{"formula": "NiGaAl", "sg": "F-43m", "xc": "SevenNet-0 (machine-learned potential)", "remark": "without LO-TO splitting", "ω_max(Γ) [cm⁻¹]": 249}
{"formula": "GaB2NP2", "sg": "P3m1", "xc": "GGA-PBEsol", "remark": "without LO-TO splitting", "ω_max(Γ) [cm⁻¹]": 920}
{"formula": "HfScZnGa", "sg": "I-4m2", "case": "keeping the HfTiZnGa lattice", "xc": "r²SCAN", "remark": "without LO-TO splitting", "ω_max(Γ) [cm⁻¹]": 280}
{"formula": "CdAgCl3", "sg": "P-31m", "xc": "r²SCAN", "remark": "without LO-TO splitting", "ω_max(Γ) [cm⁻¹]": 250}
{"formula": "Mo5RhAl2", "sg": "P-4m2", "xc": "SevenNet-0 (machine-learned potential)", "remark": "without LO-TO splitting", "ω_max(Γ) [cm⁻¹]": 309}
{"formula": "Ta4Nb3", "sg": "P6/mmm", "xc": "HSE", "remark": "without LO-TO splitting", "ω_max(Γ) [cm⁻¹]": 323}
{"formula": "molybdenum diarsenide", "sg": "C2/m", "xc": "GGA-PBEsol", "remark": "without LO-TO splitting", "ω_max(Γ) [cm⁻¹]": 307}
{"formula": "SrCaAg4S4", "sg": "C2/m", "xc": "HSE", "remark": "without LO-TO splitting", "ω_max(Γ) [cm⁻¹]": 267}
{"formula": "MgRuGa", "sg": "Pmmm", "xc": "HSE", "remark": "without LO-TO splitting", "ω_max(Γ) [cm⁻¹]": 313}
{"formula": "Mg2Cd3Te5", "sg": "I-4m2", "xc": "r²SCAN+D3(BJ)", "remark": "without LO-TO splitting", "ω_max(Γ) [cm⁻¹]": 283}
{"formula": "NbCu4", "sg": "I4/m", "xc": "HSE", "remark": "without LO-TO splitting", "ω_max(Γ) [cm⁻¹]": 239}
{"formula": "MgPtPdSn", "sg": "Pmmm", "xc": "GGA-PBEsol", "remark": "without LO-TO splitting", "ω_max(Γ) [cm⁻¹]": 262}